First-principles data

formula & functional & shortest film–substrate distance [Å] & interfacial dipole [eV] \\
\hline
P-3m1 PtSe2(0001) on P21/c La2SiO5(10-1) & r2SCAN+rVV10 & 2.90 & 0.156 \\
film of RuAl(111) on YNbO4(22-1) & r2SCAN+rVV10 & 1.76 & 0.0831 \\
film of Au(111) on Ca2Si(001), coincidence cell 4 & r2SCAN+rVV10 & 2.44 & 2.58 \\
film of TiN(100) on Ge2Sb2Te5(0001) & r2SCAN+rVV10 & 3.09 & -1.23 \\